Relaxed structures from a DFT study of these cases:
- an O vacancy with added F near the interface of amorphous HfO2 on amorphous SiO2 (model 2)
- an O vacancy near the interface of amorphous HfO2 on amorphous SiO2 (model 2)

They can include metastable forms and reference structures, such as a clean host or a free molecule. Learned potentials proposed many of the starting structures, and made any amorphous part.

A periodic cell (Hf40O149Si35, charge +2), relaxed in r2SCAN:
224
Lattice="11 0 0 0 11 0 0 0 24.807" pbc="T T T"
O 3.138 1.665 0.026
Hf 7.714 1.754 0.297
O 4.968 9.402 0.445
O 7.248 8.074 0.46
O 2.431 9.878 0.458
Hf 1.423 0.716 0.673
O 0.764 7.622 0.702
O 8.723 3.324 1.036
Hf 6.701 4.532 1.061
O 5.371 6.166 1.154
Hf 8.668 9.263 1.244
O 4.614 3.817 1.436
Hf 10.554 4.161 1.451
Hf 4.547 1.835 1.625
Hf 3.421 5.515 1.603
O 8.268 0.193 1.703
O 0.296 2.183 1.666
Hf 5.425 8.046 1.814
O 3.398 7.731 1.947
O 6.561 2.166 2.048
O 1.595 4.452 2.144
Hf 1.576 8.667 2.125
O 0.673 10.63 2.246
O 9.914 8.489 2.486
O 2.768 1.224 2.589
O 7.434 5.216 2.703
O 5.123 0.235 2.869
O 6.85 9.198 2.855
O 10.29 5.44 2.988
Hf 7.09 0.362 3.323
Hf 0.69 1.338 3.539
O 3.302 5.647 3.646
O 1.181 7.227 3.61
O 5.448 7.162 3.927
Hf 1.301 5.141 3.985
Hf 10.132 7.266 3.987
O 2.33 9.584 4.14
Hf 3.651 0.136 4.273
O 0.053 3.142 4.438
Hf 7.249 5.47 4.587
O 7.621 1.752 4.709
O 10.25 0.706 4.836
O 8.287 7.256 4.852
O 7.927 10.118 4.91
O 2.035 1.254 5.036
O 4.524 1.86 5.009
O 5.558 4.389 5.025
Hf 6.521 8.57 4.972
O 10.732 8.821 5.269
O 5.003 9.945 5.254
Hf 4.288 5.979 5.381
O 8.201 4.039 5.495
O 10.987 5.922 5.48
O 2.487 4.501 5.601
Hf 9.504 2.522 5.706
Hf 6.23 2.631 5.946
Hf 1.685 8.888 5.901
Hf 2.971 2.698 6.131
Hf 9.489 10.286 6.138
O 6.308 6.613 6.167
O 3.052 7.409 6.23
O 2.843 10.332 6.834
O 6.054 0.873 7.042
O 6.427 8.896 7.016
O 8.933 1.006 7.149
O 4.563 3.071 7.239
Hf 0.11 5.547 7.345
O 10.13 3.713 7.379
O 0.336 10.071 7.43
Hf 4.912 10.186 7.459
O 8.995 8.817 7.611
O 1.842 2.107 7.687
O 4.414 5.631 7.663
Hf 7.502 7.302 7.729
O 7.197 3.217 7.79
O 1.005 7.45 7.795
O 9.396 6.261 8.113
O 1.858 4.933 8.181
Hf 2.997 6.764 8.36
Hf 1.714 0.149 8.547
Hf 7.303 1.186 8.714
O 3.97 8.572 8.741
Hf 5.314 4.07 8.818
O 7.048 5.478 8.823
Hf 10.596 8.585 8.824
Hf 8.755 4.227 8.896
O 3.593 0.404 9.124
O 6.114 10.507 9.068
Hf 1.598 3.255 9.334
O 6.962 7.991 9.513
O 0.538 1.463 9.718
O 5.873 2.28 9.717
O 8.848 2.386 9.68
O 3.485 3.288 9.853
O 0.013 4.566 9.873
O 1.551 9.469 9.881
O 10.159 10.008 10.24
O 7.963 0.121 10.453
O 5.208 5.281 10.46
O 2.869 6.785 10.452
O 10.637 7.432 10.509
Hf 3.382 8.841 10.681
Hf 9.829 0.962 10.847
Hf 4.354 1.407 10.803
O 8.618 5.39 10.822
Hf 6.863 6.439 10.833
Hf 6.538 9.609 10.789
O 4.643 10.317 11.226
O 5.078 7.805 11.431
Hf 10.452 5.499 11.502
O 2.589 1.669 11.76
O 7.801 8.078 11.825
Hf 0.144 9.025 11.831
O 9.961 3.409 11.971
Hf 4.158 5.981 12.065
O 0.334 0.334 12.236
O 5.825 1.36 12.217
O 2.11 9.049 12.557
O 8.55 1.406 12.69
O 6.232 6.006 12.803
Si 1.594 1.155 12.919
O 4.646 4.157 12.905
O 0.184 7.104 12.86
O 7.122 10.162 12.886
O 7.439 3.7 12.96
Si 7.022 0.806 13.072
Si 8.876 2.997 13.078
O 9.665 9.405 13.076
Si 8.167 8.875 13.185
O 2.66 6.252 13.353
Si 6.11 4.502 13.475
O 0.415 4.863 13.598
O 1.042 2.353 13.847
O 2.412 0.2 13.944
Si 1.173 6.314 13.909
Si 2.349 9.612 14.112
O 9.602 3.17 14.517
Si 0.199 3.509 14.545
O 7.816 8.09 14.523
O 6.896 1.119 14.631
O 3.708 8.973 14.662
O 6.207 4.515 15.071
O 1.11 9.259 15.106
O 1.078 6.741 15.459
O 5.902 9.93 15.73
O 8.414 5.832 15.767
Si 6.06 0.521 15.876
Si 8.441 7.469 15.894
O 4.574 1.166 15.955
O 0.703 3.919 16.003
O 9.909 8.079 16.021
Si 4.605 8.997 16.007
Si 0.51 8.125 16.125
Si 7.235 4.811 16.282
O 5.098 7.497 16.302
O 7.742 3.419 16.907
O 2.607 2.508 16.988
O 6.881 0.934 17.199
O 7.534 7.871 17.171
Si 4.052 1.904 17.314
O 3.765 9.548 17.266
Si 1.333 3.398 17.404
O 6.404 5.536 17.457
Si 6.124 7.11 17.506
O 5.245 2.925 17.739
O 0.872 8.328 17.68
Si 6.806 2.443 17.806
O 0.126 2.625 18.178
O 1.892 4.538 18.422
O 3.907 0.851 18.528
Si 3.579 10.291 18.702
O 5.489 7.491 18.898
Si 0.804 9.12 19.118
O 2.069 10.099 19.173
O 10.525 10.108 19.243
O 7.34 2.382 19.3
O 9.559 4.344 19.527
Si 10.555 3.049 19.645
O 4.542 9.705 19.847
Si 2.039 4.423 20.05
O 8.126 10.936 20.156
Si 5.173 8.289 20.251
Si 8.119 1.523 20.41
O 9.703 1.901 20.372
O 0.803 8.141 20.406
Si 9.446 10.035 20.446
O 0.859 3.411 20.544
O 3.485 3.861 20.509
O 7.818 6.237 20.49
O 9.021 8.494 20.456
O 1.833 5.849 20.727
Si 9.04 5.212 20.799
O 6.523 8.54 21.075
O 4.221 7.365 21.159
Si 7.88 7.692 21.219
O 10.275 6.104 21.276
Si 0.705 6.822 21.34
O 5.933 4.122 21.613
O 7.378 1.915 21.791
Si 4.349 3.955 21.873
O 10.044 10.407 21.902
O 8.536 4.242 21.998
Si 7.189 3.428 22.36
O 4.193 2.486 22.611
O 3.901 5.29 22.701
Si 4.295 6.886 22.704
O 8.225 7.566 22.804
O 0.956 7.06 22.915
O 3.886 10.747 23.209
O 5.785 6.951 23.309
O 3.48 8.065 23.508
Si 10.012 10.827 23.452
Si 4.237 1.268 23.655
O 8.847 0.895 23.8
O 0.421 0.509 23.855
O 6.894 3.283 23.958
Si 7.245 7.04 23.973
Si 3.697 9.479 24.273
Si 0.997 6.442 24.421
O 9.709 9.584 24.463
O 7.705 5.662 24.615
O 5.544 1.218 24.667
O 10.913 5.244 24.692
O 2.453 5.815 24.758

A periodic cell (Hf40O149Si35, charge +2), relaxed in HSE06:
224
Lattice="11 0 0 0 11 0 0 0 24.807" pbc="T T T"
O 3.171 1.673 0.009
Hf 7.743 1.789 0.249
O 2.443 9.903 0.436
O 7.245 8.097 0.47
O 4.97 9.436 0.471
Hf 1.45 0.751 0.669
O 0.788 7.649 0.673
O 8.754 3.341 1.019
Hf 6.716 4.522 1.121
O 5.4 6.179 1.218
Hf 8.688 9.306 1.169
O 4.617 3.835 1.435
Hf 10.573 4.201 1.423
Hf 4.575 1.859 1.598
Hf 3.439 5.542 1.598
O 8.266 0.217 1.661
O 0.324 2.22 1.666
Hf 5.435 8.073 1.837
O 3.409 7.756 1.936
O 6.588 2.231 1.987
O 1.604 4.494 2.13
Hf 1.595 8.699 2.096
O 0.698 10.67 2.234
O 9.915 8.546 2.43
O 2.795 1.252 2.577
O 7.417 5.17 2.783
O 5.167 0.339 2.918
O 10.303 5.492 2.944
O 6.824 9.26 2.881
Hf 7.133 0.401 3.313
Hf 0.696 1.378 3.534
O 3.307 5.673 3.636
O 1.179 7.279 3.584
O 5.417 7.242 3.949
Hf 10.129 7.333 3.937
Hf 1.297 5.183 3.962
O 2.338 9.637 4.133
Hf 3.655 0.186 4.277
O 0.083 3.183 4.445
O 7.599 1.835 4.696
Hf 7.291 5.514 4.652
O 10.238 0.769 4.827
O 8.281 7.326 4.785
O 7.911 10.189 4.925
O 2.037 1.292 5.033
Hf 6.502 8.64 5.001
O 4.491 1.908 5.057
O 5.595 4.444 5.11
O 10.722 8.891 5.244
O 4.968 9.994 5.3
Hf 4.291 6.034 5.357
O 10.956 5.977 5.413
O 8.304 4.128 5.557
O 2.478 4.537 5.582
Hf 9.533 2.576 5.737
Hf 6.193 2.611 5.945
Hf 1.669 8.944 5.884
Hf 9.484 10.356 6.15
Hf 2.926 2.743 6.165
O 6.323 6.713 6.171
O 3.019 7.445 6.195
O 2.807 10.356 6.869
O 6.046 0.908 7.095
O 8.918 1.082 7.138
O 6.411 8.992 7.068
O 4.52 3.122 7.273
Hf 0.051 5.648 7.275
O 10.238 3.725 7.458
O 0.314 10.133 7.451
Hf 4.857 10.232 7.532
O 4.386 5.689 7.617
O 9.015 8.873 7.592
O 1.831 2.131 7.726
O 7.171 3.285 7.789
Hf 7.504 7.412 7.77
O 0.962 7.516 7.751
O 9.337 6.301 8.046
O 1.763 5.008 8.137
Hf 2.945 6.813 8.3
Hf 1.699 0.169 8.594
Hf 5.452 4.212 8.66
Hf 7.224 1.288 8.782
O 7.022 5.575 8.819
O 3.914 8.59 8.761
Hf 10.585 8.643 8.842
Hf 8.749 4.337 8.957
O 3.584 0.464 9.078
Hf 1.185 3.357 9.232
O 5.979 10.65 9.219
O 7.113 8.076 9.551
O 0.442 1.481 9.704
O 5.668 2.411 9.688
O 8.78 2.46 9.702
O 10.744 4.678 9.819
O 1.572 9.473 9.925
O 10.171 10.028 10.263
O 7.995 0.146 10.38
O 5.102 5.187 10.402
O 2.842 6.716 10.375
O 10.615 7.453 10.506
O 2.554 3.77 10.554
Hf 4.431 1.168 10.825
O 8.508 5.418 10.835
Hf 3.396 8.673 10.777
Hf 6.529 9.577 10.837
Hf 9.786 0.974 10.852
Hf 6.673 6.47 10.927
O 5.221 7.893 11.223
O 4.577 10.226 11.317
Hf 10.304 5.565 11.546
Hf 3.541 5.039 11.673
O 2.744 1.415 11.797
Hf 0.157 9.041 11.835
O 7.822 8.015 11.886
O 9.897 3.448 11.992
O 5.992 1.224 12.092
O 0.345 0.343 12.224
O 2.099 9.008 12.62
O 8.62 1.34 12.723
O 4.701 3.865 12.806
O 6.33 5.849 12.774
Si 1.63 1.107 12.912
O 0.176 7.102 12.851
O 7.177 10.109 12.9
Si 7.098 0.743 13.087
Si 8.898 2.938 13.139
O 7.429 3.541 13.142
O 9.692 9.388 13.093
O 2.566 5.966 13.154
Si 8.21 8.823 13.214
Si 6.077 4.423 13.456
O 0.252 4.887 13.644
O 1.172 2.456 13.68
Si 1.167 6.258 13.853
O 2.302 0.173 14.049
Si 2.292 9.581 14.178
O 9.699 2.994 14.542
Si 0.249 3.47 14.508
O 6.857 1.061 14.621
O 7.867 8.089 14.575
O 3.647 8.943 14.726
O 6.014 4.486 15.061
O 1.038 9.226 15.147
O 1.233 6.729 15.39
O 8.284 5.739 15.695
O 5.88 9.875 15.725
Si 6.038 0.461 15.874
O 0.801 3.871 15.949
Si 8.435 7.351 15.901
O 4.556 1.104 15.972
O 9.954 7.808 16.049
Si 4.588 8.949 16.036
Si 0.536 8.021 16.127
Si 7.091 4.753 16.234
O 5.095 7.46 16.334
O 7.654 3.364 16.817
O 2.593 2.416 17.028
O 6.866 0.876 17.189
O 7.555 7.769 17.189
Si 4.044 1.833 17.337
O 3.782 9.498 17.31
Si 1.356 3.369 17.385
O 6.34 5.476 17.462
Si 6.122 7.057 17.526
O 0.89 8.253 17.679
Si 6.787 2.392 17.776
O 5.225 2.863 17.752
O 0.102 2.66 18.136
O 1.929 4.513 18.388
O 3.926 0.794 18.562
Si 3.575 10.243 18.734
O 5.524 7.473 18.924
Si 0.801 9.079 19.094
O 2.051 10.072 19.159
O 10.512 10.053 19.2
O 7.367 2.365 19.25
O 9.572 4.372 19.518
Si 10.556 3.071 19.612
O 4.512 9.653 19.894
Si 2.056 4.412 20.017
O 8.154 10.941 20.151
O 9.712 1.92 20.337
Si 5.188 8.255 20.276
Si 8.135 1.53 20.381
O 0.804 8.123 20.393
Si 9.476 10.046 20.442
O 0.872 3.405 20.5
O 3.492 3.855 20.498
O 7.845 6.262 20.498
O 9.041 8.517 20.544
O 1.837 5.839 20.683
Si 9.057 5.227 20.796
O 6.528 8.533 21.107
O 4.255 7.314 21.18
O 10.295 6.095 21.297
Si 0.726 6.808 21.326
Si 7.89 7.697 21.26
O 5.934 4.127 21.592
O 7.386 1.934 21.752
Si 4.354 3.949 21.858
O 10.122 10.479 21.858
O 8.539 4.251 21.979
Si 7.193 3.44 22.333
O 4.209 2.476 22.586
O 3.902 5.267 22.706
Si 4.309 6.86 22.728
O 8.214 7.538 22.842
O 1.009 7.061 22.889
O 3.916 10.748 23.202
O 5.789 6.891 23.358
Si 10.055 10.877 23.41
O 3.527 8.076 23.509
Si 4.263 1.27 23.636
O 8.875 0.924 23.757
O 0.446 0.561 23.852
O 6.917 3.309 23.932
Si 7.246 7.017 24.018
Si 3.721 9.493 24.272
Si 1.032 6.465 24.402
O 9.736 9.619 24.4
O 5.569 1.234 24.643
O 10.951 5.269 24.663
O 7.735 5.675 24.7
O 2.486 5.848 24.749

A periodic cell (Hf40O149Si35, charge +2), relaxed in HSE06:
224
Lattice="11 0 0 0 11 0 0 0 24.807" pbc="T T T"
O 3.151 1.662 0.023
Hf 7.729 1.754 0.28
O 4.967 9.403 0.445
O 2.438 9.879 0.449
O 7.249 8.08 0.454
Hf 1.437 0.718 0.673
O 0.781 7.617 0.697
O 8.741 3.317 1.024
Hf 6.71 4.525 1.066
O 5.383 6.159 1.171
Hf 8.686 9.265 1.207
O 4.625 3.814 1.439
Hf 10.569 4.158 1.446
Hf 4.562 1.833 1.613
Hf 3.432 5.511 1.608
O 8.265 0.18 1.684
O 0.31 2.18 1.67
Hf 5.43 8.045 1.81
O 3.41 7.731 1.948
O 6.577 2.166 2.021
O 1.605 4.452 2.146
Hf 1.591 8.666 2.116
O 0.687 10.629 2.24
O 9.9 8.486 2.472
O 2.781 1.217 2.581
O 7.442 5.187 2.713
O 5.139 0.259 2.88
O 6.832 9.201 2.861
O 10.307 5.44 2.982
Hf 7.104 0.355 3.317
Hf 0.692 1.333 3.54
O 3.299 5.655 3.648
O 1.178 7.236 3.6
O 5.459 7.149 3.933
Hf 1.301 5.149 3.979
Hf 10.132 7.271 3.975
O 2.336 9.589 4.141
Hf 3.659 0.141 4.27
O 0.045 3.129 4.433
Hf 7.241 5.466 4.588
O 7.614 1.744 4.705
O 10.251 0.703 4.838
O 8.285 7.247 4.832
O 7.933 10.11 4.901
O 2.043 1.257 5.027
O 4.521 1.858 5.021
O 5.55 4.39 5.03
Hf 6.525 8.567 4.968
O 10.734 8.823 5.264
O 5.001 9.94 5.258
Hf 4.286 5.976 5.385
O 8.174 4.021 5.506
O 10.986 5.927 5.468
O 2.486 4.497 5.59
Hf 9.495 2.516 5.7
Hf 1.687 8.89 5.895
Hf 6.228 2.63 5.951
Hf 2.972 2.698 6.129
Hf 9.488 10.283 6.138
O 6.313 6.614 6.171
O 3.039 7.403 6.233
O 2.844 10.328 6.841
O 6.435 8.896 7.012
O 6.052 0.876 7.05
O 8.928 1.004 7.137
O 4.563 3.076 7.236
Hf 0.096 5.546 7.332
O 10.123 3.713 7.374
O 0.337 10.072 7.428
Hf 4.919 10.182 7.46
O 9.008 8.804 7.612
O 1.844 2.1 7.684
O 4.4 5.63 7.666
Hf 7.5 7.303 7.738
O 7.183 3.217 7.804
O 0.99 7.443 7.796
O 9.373 6.232 8.096
O 1.841 4.934 8.171
Hf 2.984 6.764 8.357
Hf 1.718 0.15 8.543
Hf 7.295 1.194 8.72
O 3.965 8.567 8.738
Hf 5.299 4.067 8.825
O 7.031 5.479 8.83
Hf 10.607 8.599 8.83
Hf 8.741 4.23 8.892
O 3.584 0.389 9.141
O 6.118 10.507 9.068
Hf 1.586 3.258 9.323
O 6.974 7.992 9.522
O 0.544 1.467 9.72
O 5.861 2.28 9.721
O 8.85 2.382 9.672
O 3.465 3.278 9.858
O 0.014 4.565 9.884
O 1.547 9.459 9.877
O 10.167 10.02 10.244
O 2.869 6.791 10.449
O 7.965 0.127 10.452
O 5.2 5.272 10.471
O 10.626 7.443 10.508
Hf 3.388 8.841 10.673
Hf 9.828 0.967 10.846
Hf 4.351 1.396 10.81
O 8.61 5.397 10.81
Hf 6.851 6.44 10.836
Hf 6.548 9.613 10.791
O 4.655 10.308 11.226
O 5.072 7.796 11.423
Hf 10.44 5.504 11.5
O 2.603 1.633 11.784
O 7.783 8.077 11.841
Hf 0.145 9.026 11.832
O 9.935 3.436 11.982
Hf 4.151 5.979 12.069
O 0.327 0.336 12.238
O 5.832 1.352 12.211
O 2.104 9.059 12.566
O 8.546 1.419 12.694
O 6.219 6.003 12.803
Si 1.587 1.146 12.929
O 4.636 4.162 12.922
O 0.186 7.097 12.851
O 7.136 10.169 12.886
O 7.428 3.703 12.993
Si 7.024 0.81 13.072
Si 8.865 3.007 13.092
O 9.664 9.393 13.072
Si 8.166 8.876 13.192
O 2.652 6.251 13.353
Si 6.097 4.51 13.49
O 0.41 4.865 13.597
O 1.035 2.361 13.829
Si 1.167 6.312 13.906
O 2.375 0.198 13.977
Si 2.331 9.61 14.125
O 9.606 3.171 14.523
Si 0.2 3.511 14.54
O 7.824 8.101 14.535
O 6.885 1.115 14.628
O 3.691 8.982 14.678
O 6.188 4.538 15.083
O 1.093 9.245 15.111
O 1.061 6.736 15.454
O 5.888 9.935 15.733
O 8.394 5.842 15.782
Si 6.054 0.524 15.876
Si 8.431 7.474 15.909
O 4.572 1.169 15.964
O 0.718 3.915 15.993
Si 4.593 9.006 16.017
Si 0.501 8.114 16.134
O 9.902 8.07 16.052
Si 7.215 4.824 16.293
O 5.084 7.508 16.31
O 7.724 3.432 16.91
O 2.608 2.506 16.994
O 6.883 0.94 17.189
O 7.517 7.878 17.177
Si 4.049 1.901 17.323
O 3.767 9.556 17.28
Si 1.339 3.4 17.398
O 6.385 5.548 17.466
Si 6.109 7.119 17.51
O 0.879 8.317 17.682
Si 6.802 2.443 17.805
O 5.241 2.917 17.75
O 0.125 2.639 18.167
O 1.9 4.537 18.415
O 3.897 0.852 18.537
Si 3.576 10.293 18.714
O 5.477 7.503 18.901
Si 0.808 9.107 19.118
O 2.07 10.086 19.182
O 10.529 10.093 19.235
O 7.345 2.374 19.292
O 9.572 4.356 19.528
Si 10.561 3.059 19.634
O 4.542 9.713 19.858
Si 2.044 4.42 20.041
O 8.144 10.941 20.157
Si 5.174 8.296 20.255
Si 8.13 1.526 20.401
O 9.71 1.91 20.354
O 0.805 8.132 20.405
Si 9.463 10.042 20.447
O 0.867 3.407 20.53
O 3.486 3.86 20.506
O 7.832 6.248 20.486
O 9.029 8.507 20.483
O 1.831 5.844 20.715
Si 9.048 5.22 20.797
O 6.527 8.54 21.071
O 4.228 7.371 21.162
Si 7.883 7.697 21.224
O 10.279 6.106 21.285
Si 0.712 6.815 21.34
O 5.931 4.113 21.612
O 7.393 1.921 21.781
Si 4.348 3.954 21.868
O 10.079 10.431 21.888
O 8.532 4.249 21.986
Si 7.193 3.429 22.351
O 4.187 2.487 22.607
O 3.906 5.292 22.69
Si 4.297 6.887 22.703
O 8.213 7.561 22.807
O 0.975 7.045 22.912
O 3.893 10.748 23.207
O 5.781 6.944 23.319
Si 10.035 10.835 23.439
O 3.49 8.07 23.502
Si 4.242 1.269 23.647
O 8.854 0.88 23.789
O 0.43 0.528 23.857
O 6.912 3.285 23.949
Si 7.24 7.035 23.977
Si 3.704 9.482 24.268
Si 1.016 6.436 24.421
O 9.739 9.582 24.439
O 7.706 5.668 24.625
O 5.55 1.224 24.652
O 10.937 5.239 24.692
O 2.471 5.815 24.761

A periodic cell (Hf40O149Si35, charge +1, net moment 1 μB), relaxed in HSE06:
224
Lattice="11 0 0 0 11 0 0 0 24.807" pbc="T T T"
O 3.127 1.669 0.014
Hf 7.719 1.774 0.287
O 4.949 9.399 0.449
O 2.422 9.894 0.447
O 7.231 8.059 0.482
Hf 1.41 0.734 0.677
O 0.752 7.66 0.698
O 8.723 3.332 1.032
Hf 6.657 4.51 1.103
O 5.34 6.166 1.185
Hf 8.632 9.286 1.238
O 4.556 3.836 1.44
Hf 10.537 4.198 1.46
Hf 4.528 1.859 1.612
Hf 3.382 5.541 1.621
O 8.225 0.216 1.698
O 0.291 2.211 1.654
Hf 5.402 8.047 1.833
O 6.536 2.255 1.988
O 3.376 7.754 1.955
Hf 1.559 8.695 2.137
O 1.559 4.491 2.151
O 0.662 10.659 2.238
O 9.872 8.526 2.481
O 2.752 1.249 2.587
O 7.385 5.216 2.722
O 5.118 0.331 2.912
O 6.802 9.236 2.86
O 10.258 5.485 2.984
Hf 7.076 0.376 3.346
Hf 0.662 1.382 3.539
O 1.139 7.263 3.588
O 3.253 5.676 3.658
O 5.41 7.202 3.932
Hf 1.254 5.176 3.998
Hf 10.097 7.315 4
O 2.293 9.641 4.162
Hf 3.616 0.195 4.297
O 0.009 3.185 4.396
Hf 7.186 5.521 4.597
O 7.546 1.789 4.702
O 10.194 0.761 4.794
O 8.234 7.296 4.809
O 7.879 10.151 4.92
O 1.99 1.311 5.047
O 5.5 4.432 5.047
Hf 6.459 8.615 5.011
O 4.458 1.893 5.083
O 10.701 8.886 5.263
O 4.952 9.994 5.272
Hf 4.24 6.015 5.394
O 8.108 4.064 5.486
O 10.95 5.976 5.473
O 2.433 4.527 5.613
Hf 9.442 2.581 5.679
Hf 1.642 8.954 5.936
Hf 6.173 2.665 5.976
Hf 9.457 10.359 6.135
Hf 2.907 2.735 6.204
O 6.256 6.684 6.161
O 3.013 7.468 6.211
O 2.795 10.373 6.888
O 6.032 0.911 7.079
O 8.899 1.083 7.111
O 6.345 8.948 7.056
O 4.517 3.135 7.28
O 10.041 3.783 7.293
Hf 0.04 5.583 7.351
O 8.929 8.901 7.547
O 0.301 10.11 7.47
Hf 4.854 10.25 7.533
O 4.364 5.688 7.649
O 1.812 2.161 7.768
O 7.125 3.274 7.806
Hf 7.455 7.371 7.771
O 0.959 7.52 7.755
O 9.355 6.401 8.075
O 1.789 5 8.186
Hf 2.946 6.84 8.323
Hf 1.691 0.157 8.652
Hf 7.256 1.259 8.754
Hf 5.338 4.171 8.798
O 6.999 5.547 8.827
O 3.92 8.6 8.787
Hf 10.489 8.584 8.773
Hf 8.723 4.297 8.94
O 3.586 0.527 9.079
O 6.024 10.614 9.169
Hf 1.447 3.371 9.386
O 7.132 8.086 9.541
O 10.76 4.593 9.635
O 5.79 2.368 9.73
O 8.808 2.431 9.675
O 0.515 1.528 9.754
O 3.364 3.547 10.029
O 1.658 9.522 10.011
O 10.229 10.028 10.191
O 8.025 0.137 10.38
O 2.88 6.693 10.388
O 10.681 7.434 10.447
O 5.176 5.312 10.5
Hf 9.824 0.98 10.838
Hf 4.394 1.305 10.814
O 8.618 5.404 10.797
Hf 3.463 8.673 10.827
Hf 6.535 9.614 10.832
Hf 6.79 6.492 10.955
O 5.296 7.956 11.275
O 4.548 10.313 11.259
Hf 10.493 5.48 11.449
Hf 3.509 4.973 11.587
O 2.684 1.663 11.808
O 7.89 8.082 11.846
Hf 0.224 9.008 11.753
O 9.966 3.405 11.964
O 5.957 1.23 12.112
O 0.374 0.372 12.215
O 2.133 8.98 12.63
O 8.636 1.351 12.706
O 4.751 3.948 12.778
O 6.514 5.898 12.822
O 0.277 7.061 12.765
Si 1.626 1.162 12.919
O 7.221 10.142 12.903
O 9.777 9.392 13.049
Si 7.105 0.776 13.071
Si 8.923 2.953 13.097
O 7.443 3.527 13.069
O 2.663 5.923 13.159
Si 8.282 8.868 13.182
Si 6.141 4.469 13.425
O 0.301 4.887 13.677
O 1.136 2.412 13.822
Si 1.248 6.244 13.809
O 2.385 0.185 13.965
Si 2.324 9.602 14.157
O 9.665 3.058 14.531
O 7.932 8.133 14.547
O 6.873 1.095 14.613
Si 0.227 3.497 14.557
O 3.679 8.97 14.717
O 6.078 4.47 15.038
O 1.086 9.286 15.165
O 1.292 6.777 15.336
O 8.323 5.761 15.684
O 5.901 9.907 15.728
Si 6.057 0.495 15.862
Si 8.479 7.377 15.868
O 4.572 1.135 15.978
O 0.737 3.895 16.02
O 10.001 7.82 16.032
Si 4.612 8.976 16.024
Si 0.584 8.044 16.099
Si 7.135 4.769 16.215
O 5.122 7.489 16.32
O 7.687 3.392 16.84
O 2.619 2.478 17.032
O 6.886 0.902 17.18
O 7.59 7.793 17.157
Si 4.058 1.861 17.343
O 3.797 9.516 17.301
Si 1.349 3.378 17.42
O 6.368 5.5 17.431
Si 6.159 7.082 17.499
O 0.915 8.255 17.668
Si 6.812 2.411 17.779
O 5.248 2.874 17.775
O 0.137 2.613 18.19
O 1.896 4.523 18.439
O 3.903 0.811 18.557
Si 3.586 10.251 18.726
O 5.562 7.486 18.904
Si 0.817 9.057 19.094
O 2.074 10.043 19.178
O 10.533 10.04 19.225
O 7.4 2.358 19.252
O 9.58 4.335 19.537
Si 10.567 3.038 19.652
O 4.546 9.668 19.873
Si 2.043 4.404 20.064
O 8.161 10.918 20.137
Si 5.205 8.259 20.257
Si 8.14 1.504 20.386
O 9.72 1.888 20.375
O 0.803 8.09 20.387
Si 9.474 10.015 20.449
O 3.488 3.849 20.518
O 7.837 6.229 20.507
O 9.039 8.481 20.518
O 0.87 3.388 20.553
Si 9.048 5.194 20.807
O 1.833 5.82 20.756
O 6.539 8.524 21.1
O 4.255 7.323 21.152
O 10.281 6.073 21.302
Si 7.891 7.673 21.257
Si 0.705 6.799 21.353
O 5.93 4.107 21.603
O 7.368 1.902 21.744
Si 4.351 3.947 21.879
O 10.072 10.425 21.892
O 8.532 4.212 21.984
Si 7.183 3.404 22.341
O 4.19 2.479 22.61
O 3.908 5.28 22.71
Si 4.296 6.879 22.708
O 8.212 7.527 22.84
O 0.947 7.074 22.917
O 3.881 10.746 23.206
O 5.772 6.946 23.334
Si 9.999 10.842 23.444
O 3.482 8.078 23.48
Si 4.23 1.264 23.654
O 8.833 0.911 23.77
O 0.4 0.519 23.864
O 6.892 3.265 23.932
Si 7.225 7.013 24.008
Si 3.687 9.482 24.272
Si 0.982 6.472 24.432
O 9.664 9.606 24.449
O 7.666 5.635 24.644
O 5.527 1.218 24.665
O 10.897 5.281 24.701
O 2.435 5.845 24.76
